DFT-r2SCAN run on Pt9Pd2Sb (P4/mmm), neutral Pd-on-Pt antisite (site 4 of 4), 24-atom cell finished: mean outward shift of the defect site's first shell of neighbours = 0.000 Å, largest shift of a host atom = 0.052 Å
DFT-HSE06 run on Ti2GaC MAX phase (P63/mmc), Br substituting for C, 1 in 8 finished: density of states within about 0.4 eV of the Fermi level = 0.326 states/eV per atom
DFT-HSE06 run on TaNbCAs (No. 164) finished: density of states within about 0.4 eV of the Fermi level = 0.267 states/eV per atom
WC run on Y-Pt-Ag-In compound Y₃Pt₂AgIn₃ (No. 189), (101̄0) slab, 20.0 Å film finished: work function = 3.49 eV
r2SCAN+SOC run on Ti2Mo2S5Te3 (P3m1), neutral S vacancy (site 3 of 5), 36-atom cell finished: density of states within about 0.4 eV of the Fermi level = 0.321 states/eV per atom
DFT-HSE06 run on Rh-Sn compound Rh₃Sn (No. 221), (111) slab, 6.8 Å film finished: density of states within about 0.2 eV of the Fermi level = 0.312 states/eV per atom
DFT-r2SCAN run on Y₂Co₃ZnGe₄ (yttrium cobalt zinc germanide) (No. 21), Sc_{Y}, 1 in 6 finished: substitution energy = 0.68 eV
DFT-HSE06 run on ScV₂B₆ (scandium vanadium boride) (No. 191) finished: calculated band gap = 0.00 eV
HSE03 run on Mn2CoO6 (P-31m), sheet, 2 layers (remark: doubtful) finished: largest spin moment on one atom = 2.997 μB
HISS run on In₇P₃As₄ (No. 146), Si_{P}, 1 in 6 finished: calculated widest gap near the Fermi level = 1.047 eV, calculated gap between filled and empty levels = 0.000 eV
DD-r2SCANH run on Cs₂ZrCl₄Br₂ (No. 12) finished: calculated widest gap near the Fermi level = 6.072 eV, calculated gap between filled and empty levels = 6.072 eV
DFT-r2SCAN run on Rh2WO6 (P42/mnm), (001) surface, 4.5 Å film finished: surface energy = 2.10 J/m2
DFT-r2SCAN run on Nb3CN2 (R32), Ta substituting for Nb (site 1 of 2), 1 in 24 finished: substitution energy = 0.03 eV
DFT (LDA) run on LaSb (P4/mmm), (110) surface, 11.7 Å film finished: calculated band gap = 0.00 eV; vs expt.: bulk LaSb (NaCl type, Fm-3m): band gap = 0 eV (a metal, no gap)
AM05 run on MgNiO₃ (magnesium nickel oxide) (No. 62), (100) slab, 5.1 Å film finished: electron affinity = 5.45 eV
DFT-r2SCAN run on Mg-Ta-Ir compound MgTaIr₂ (No. 123), Ta_{Ir} (q = 0), 32-atom cell finished: density of states within about 0.4 eV of the Fermi level = 0.549 states/eV per atom
r2SCAN+D3(BJ) run on Ta₄AlGe (tantalum aluminum germanide) (No. 97) finished: density of states within about 0.2 eV of the Fermi level = 0.545 states/eV per atom
r2SCAN+SOC run on InAlSb2 (P-4m2), (100) surface, 20.2 Å film (remark: doubtful: it includes the strain energy of another functional's geometry) finished: surface energy = 0.53 J/m2
DFT-r2SCAN run on Ca-Mg-In compound CaMgIn (No. 62), (001) slab, 8.7 Å film finished: density of states within about 0.2 eV of the Fermi level = 0.842 states/eV per atom
revTPSS run on ordered MgAl₀.₅Ga₁.₅Te₄ (No. 5) (remark: doubtful: it includes the strain energy of another functional's geometry) finished: energy of mixing from MgGa2Te4 and MgAl2Te4 in the I-4 structure = 1.156 meV/atom
BEEF-vdW run on Ir₃NiB₃ (iridium nickel boride) (No. 148) finished: density of states within about 0.4 eV of the Fermi level = 0.383 states/eV per atom
DFT-HSE06 run on Sc₂TiZnN (scandium titanium zinc nitride) (No. 123) finished: density of states within about 0.4 eV of the Fermi level = 0.343 states/eV per atom
r2SCAN+SOC run on Y-Sc-Pd compound YScPd (No. 157), Ta_{Sc}, 1 in 9 (remark: doubtful: it includes the strain energy of another functional's geometry) finished: substitution energy = 1.34 eV
DFT-PBEsol run on RuRhCrFeP4 (Pm) finished: bulk modulus = 218 GPa
DFT-HSE06 run on Y₂NiSi₂ (yttrium nickel silicide) (No. 12) finished: density of states within about 0.4 eV of the Fermi level = 0.489 states/eV per atom
DFT-r2SCAN run on Cs₂TeO₄ (No. 139) finished: lattice constant a = 4.052 Å, lattice constant c = 15.55 Å, density = 5.947 g/cm³, mean distance to the nearest neighbour = 2.209 Å, mean distance from Te to its 6 nearest neighbours = 1.967 Å
PBEsol+DMFT run on SrMn2F6 (C2/m) (remark: not the ground state) finished: calculated band gap = 6.31 eV
LAK run on Mg₂V₂O₇ (magnesium vanadium oxide) (No. 12) finished: calculated widest gap near the Fermi level = 3.118 eV, calculated gap between filled and empty levels = 3.118 eV
SevenNet-l3i5 (machine-learned potential) run on Mn-Fe-Ni compound MnFe₂Ni (No. 187), Fe_{Ni} (q = 0), 36-atom cell, from the pure elements finished: defect formation energy = -0.26 eV
DFT-PBEsol run on Ba₃NbSn₂O₉ (barium niobium tin oxide) (No. 164) (remark: doubtful: the cell and its end members may not have kept one structure) finished: energy of mixing from BaSnO3 and BaNbO3 in the Pm-3m structure = 32.23 meV/atom
PET-MAD-S 1.6 (machine-learned potential) run on La2SbO2 (I4/mmm), (101) surface, 7.7 Å film (remark: doubtful: the cells may differ in a second way, such as a distortion that only some of them made, so their differences needn't come from the stated change) finished: surface energy = 0.74 J/m2
DFT-r2SCAN run on Cu₃Nb₂O₈ (copper niobium oxide) (No. 2), Rh_{Nb}, 1 in 4 (remark: not the ground state; doubtful) finished: largest spin moment on one atom = 0.661 μB